Compound & System & Theory & Remark & Result \\
\hline
OH/NH-covered β-Si$_{3}$N$_{4}$(0001), with 6.0 OH nm⁻² and 6.0 NH nm⁻² & dimethylbis(methylcyclopentadienyl)hafnium adsorbed, surface cell area 1.50 nm² & HSE06-D3(BJ)//r2SCAN+rVV10 & not checked against measurements; the slab has a lower form & molecular adsorption energy, E(surface + molecule) − E(surface) − E(molecule) -0.85 eV \\
Br atom loss from gaseous WBr4 to form WBr3 & - & CCSD(T)//ωB97X-D3(BJ) & not checked against measurements & bond dissociation energy at 0 K 3.19 eV \\